Computed values

According to RPBE on r²SCAN geometries, beryllium impurity atoms dissolved in cubic purple gold (space group No. 225) (element-rich limits at μ_i = μ_i(pure element) or where a vacancy formation energy reaches zero, other compounds neglected) (remark: the same calculation in r2SCAN missed its lab check) has an equilibrium activation energy of diffusion by Al vacancies, from its most stable site (Au-rich) of 1.83 eV and an equilibrium activation energy of diffusion by Al vacancies, from its most stable site (Al-rich) of 2.92 eV.